Computed values

SrBaNaO6Cl (F-43m, #216) / PW91 (remark: doubtful: it includes the strain energy of another functional's geometry) / ΔE_mix vs. Fm-3m NaSr2O6Cl and Fm-3m NaBa2O6Cl 10.28 meV/atom